Computed values

formula  system  theory  remark  conduction band velocity normalized to the undoped band's at the level one electron per dopant would reach (corrected for the dopant array's band folding)  spectral weight of the unfolded conduction band at the hypothetical E$_{F}$ for n = N$_{dopant}$ [%]  selenium admixture in the conduction band at the level reached if each dopant gave one electron [%]  conduction-band character from the original atom on the dopant site before substitution, at the one-electron-per-dopant Fermi level [%]
2H-MoS$_{2}$ (P63/mmc) substitutionally doped with selenium to 7.7×10²⁰ cm⁻³ (2.08% of the sulfur sites)  layered bulk, periodic dopants (q = 0), undoped r2SCAN+rVV10 cell, w/o SOC  r2SCAN on r2SCAN+rVV10 geometries  not checked against measurements  1.02  99  0.8  0.6